Calculated properties

## bare Mo(110) versus amorphous Si$_{3}$N$_{4}$ with 4.3 NH$_{2}$ and 4.3 NH per nm², initial uptake of (diisopropylamino)silane after the inhibitor (dimethylamino)trimethylsilane (100 Pa; a full layer wherever it stays), precursor at 10 Pa
transition-state theory on rev-vdW-DF2//r2SCAN+rVV10 (no better than guessing on published processes) results
remark: this method missed its lab check on sticking probabilities; first steps on ideal surfaces, not a film's selectivity; one patch of a glass that a learned potential made; the slab has a lower form; this approach missed its lab check on selectivity; uptake on Mo(110) may be too high; uptake on Si3N4 may be too low
log10 of the uptake rate on Mo(110) over that on Si3N4 (150 °C): 13.3
log10 of the uptake rate on Mo(110) over that on Si3N4 (250 °C): 12.0
log10 of the uptake rate on Mo(110) over that on Si3N4 (350 °C): 11.1